First-principles data

Compound; Space group; System; Functional; Remark; Result
an intermediate of the gas-phase ligand exchange Co(acac)2 + SiH2I2 → Co(acac)I + SiH2IOC(CH3)(CHC(CH3)(O)); -; "quartet, with both the old and the new bonds; acac: acetylacetonate"; PBE0-D3(BJ)//ωB97X-D3(BJ); not checked against measurements; 298 K enthalpy referenced to the isolated reactants 2.5 kJ/mol
bare Cu(111); -; As atom (bonded to 2 H and C, and to Cu of the surface) of intact adsorbed AsH2(tBu), coverage 1.14 per nm²; r2SCAN+rVV10; -; "r(As-H) 1.51 Å; r(As-C) 2.01 Å; d(As–Cu_surf) 2.35 Å; vertical offset Δz from the highest non-H atom of the pre-adsorption surface 2.4 Å"
crystalline GaAlAs2 (P-4m2) with 6.8×10²⁰ cm⁻³ of Mg impurities at 6.25% Ga-site occupancy; -; ordered alloy, periodic array of neutral dopants, at the undoped r2SCAN lattice, no spin-orbit coupling; r²SCAN; the same calculation in HSE06 missed its lab check; theoretical bandgap shift upon doping, measured between the host-like band edges 0.019 eV
amorphous In-Ga-O with In:Ga = 1:5; -; "H atom (neighbours Ga at 1.53 Å (which has 3 O); nearest O at 2.56 and 2.62 Å) at an O vacancy holding one H (charge -1; as H on metal; the missing O was bonded to 3 Ga; nearest metals Ga at 1.8 Å, Ga at 1.8 Å, Ga at 2.0 Å, Ga at 3.3 Å and Ga at 3.6 Å)"; HSE06 on r2SCAN geometries; "such values missed their lab check, which had only other elements; a learned potential made the glass; metals trap two of the electrons, and in HSE06 such forms are almost never as stable as charge +1"; "²H C_Q 0.086 MHz; η (EFG) 0.05"
amorphous InGaZnO4 with 6.9 OH per nm²; -; "band of the bend of OH bonded to Ga and In (the highest in wavenumber of 4 such; one mode per cell) at the reacting site after the step O-H* + WF6 → O-WF5* + HF, 1.2 nm² cell"; rev-vdW-DF2; "not checked against measurements; one small patch, and a learned potential made the glass; the product may have lower forms"; IIR per cell (E ⊥ surface) 3.6 km/mol
RuAl (311) surface; Pm-3m, cubic; 16.2 Å slab, relaxed in the 1×1 cell, cut between atomic planes 0.45 Å apart, with Ru outermost on one side and Al on the other, on the side cut with Ru outermost, for the Ru atom 1.39 Å below the outermost atom; r²SCAN; r2SCAN probably overstates the clean faces' magnetism; "outward displacement from the ideal bulk position 0.15 Å; in-plane displacement from the bulk position 0.14 Å; net Bader charge -2.19 e; shortest ruthenium-aluminum distance 2.442 Å; on-site magnetic moment m 0.00 Bohr magnetons"
(100) slab in vacuum with 7 cation layers cleaved from bulk rock-salt MgO (space group Fm-3m); -; 3×3 cell, bare, doped with 1 Zn for Mg per 79 Å² cell, dopants in the second cation layer; r2SCAN+rVV10; not checked against measurements; "average ECN of Zn 6.0; average bond length around zinc 2.128 Å; average Bader charge on the zinc atoms 1.27 e; mean bond-vector change far from the dopant atoms 0.00 Å"
c-BN; -; Ir incorporated on the B sublattice; r²SCAN; -; "Bader charge of the Ir atom in charge state +2 1.39 e; Bader charge of the Ir atom in charge state +1 1.20 e; Bader charge of the Ir atom in charge state 0 0.98 e; Bader charge of the Ir atom in charge state -1 0.72 e; Bader charge of the Ir atom in charge state -2 0.44 e"
P diffusion along the Rh(111)/Si-terminated 3C-SiC(111) coincidence interface; -; matched at 4:3 surface cells, rotated by 30°, SiC strained by 0.7% and 0.7%; PBEsol; "the same calculation in r2SCAN missed its lab check; an idealized interface"; "Em of the P–vacancy complex on Rh sites, ∥ [-101] 0.69 eV; Em of the P–vacancy complex on Rh sites, ∥ [1-21] 0.69 eV; activation energy for migration of the P interstitial or interstitialcy along [-101] 1.35 eV; activation energy for migration of the P interstitial or interstitialcy along [1-21] 1.35 eV"
the reaction SiH3CH3* → SiH2CH3* + H* on Si-terminated C54-TiSi2(111) precovered with 8.8 Br per nm²; -; 1.36 nm² cell; rev-vdW-DF2; "this method missed its lab check on clean surfaces' barriers; the surface itself rearranges; an adsorbed state may be short-lived; the layer has a lower arrangement that the search missed; the search may have missed a lower arrangement of the layer; may include a further rebuilding of the surface; the layer is metastable"; reaction barrier measured from the adsorbed reactant 0.96 eV
amorphous InGaZnO_x (In/Ga/Zn molar ratio 2/3/1); -; "O atom (bonded to 1 In and 2 Ga; 3.94 Å from the defect) at an O vacancy with one H 6.0 Å away (charge -1; as H on metal; the missing O was bonded to 1 In and 2 Ga; the metals nearest to the vacant site are In at 2.0 Å, Zn at 2.3 Å, Ga at 2.5 Å, Ga at 3.0 Å and In at 3.1 Å)"; HSE06 on r2SCAN geometries; "such values missed their lab check; a learned potential made the glass; it may ionize in a larger cell; metals trap two of the electrons, and in HSE06 such forms are almost never as stable as charge +1"; nuclear quadrupole coupling constant C_Q of ¹⁷O 5.80 MHz
monoclinic ZrO2; P2_1/c, monoclinic; F interstitial adjacent to Ga incorporated on the Zr sublattice, charge -1, spin 1/2, about C1 symmetry, nucleus: Zr with 7 O at 2.09 to 2.29 Å and 1 F at 2.15 Å, 2.22 Å from the atom with the most spin; r2SCAN on HSE06 geometries; this charge is never the stable one; "CQ(⁹¹Zr) -26.5 MHz; ∫(ρ↑ − ρ↓) dV over the atom's Voronoi cell -0.013 electrons"
zinc-blende BP; F-43m, cubic; La incorporated on the B sublattice, charge +1, 1 unpaired electron, La relaxed off the site, no free-carrier scattering, 1e20 defects/cm³; r2SCAN + T-matrix and Boltzmann transport; "this method missed its lab check on dopants that give free carriers; leaves out scattering by the defect's spin or reorientation; rough, as its electronic state depends on the k-points; rough, as an atom is too loosely held to be harmonic"; "defect contribution to the mean phonon scattering rate at 1.5 THz 2.8 ns⁻¹; defect contribution to the mean phonon scattering rate at 2 THz 47 ns⁻¹; defect contribution to the mean phonon scattering rate at 3 THz 240 ns⁻¹; defect contribution to the mean phonon scattering rate at 4 THz 53 ns⁻¹; defect contribution to the mean phonon scattering rate at 6 THz 120 ns⁻¹; defect contribution to the mean phonon scattering rate at 8 THz 170 ns⁻¹"
amorphous InGaZnO_x (In/Ga/Zn molar ratio 1/4/1); -; "Ga atom (bonded to 5 O; to 4 O without the defect; 2.53 Å from the defect) at interstitial H (charge -1; as a hydroxyl; nearest metals Zn at 2.4 Å, Ga at 2.5 Å, Zn at 2.6 Å, Ga at 2.6 Å and In at 3.1 Å)"; r²SCAN; "such values missed their lab check; a learned potential made the glass; metals trap two of the electrons, and in HSE06 such forms are almost never as stable as charge +1; includes a lasting rearrangement of the glass"; "C_Q(⁷¹Ga) 14.9 MHz; η (EFG) 0.76"
CdTe; -; H interstitial adjacent to Cl incorporated on the Te sublattice, charge 0, Cs symmetry; r²SCAN; -; "mean bond length d_H–Cd from the defect H to its 2 nearest Cd atoms (64-atom host supercell, 1×1×1 k-mesh) 1.876 Å; mean bond length d_Cl–Cd from the defect Cl to its 2 nearest Cd atoms (64-atom host supercell, 1×1×1 k-mesh) 2.622 Å; total spin magnetic moment 0 Bohr magnetons"
amorphous Ga-Zn-O with Ga:Zn = 1:5; -; "Ga atom (with a share of the trapped electrons; neighbours O at 1.91, 1.94 and 1.95 Å; nearest metal Zn at 2.42 Å; 1.6 Å from the defect) at an O vacancy with one H 2.8 Å away (charge -1; as H on metal; the missing O was bonded to 1 Ga and 2 Zn; the metals nearest to the vacant site are Zn at 1.5 Å, Ga at 1.6 Å, Zn at 1.9 Å, Zn at 3.2 Å and Zn at 3.5 Å)"; LAK on r2SCAN geometries; "such values missed their lab check; a learned potential made the glass; metals trap two of the electrons, and in HSE06 such forms are almost never as stable as charge +1"; "C_Q(⁷¹Ga) 24.8 MHz; η (EFG) 0.82"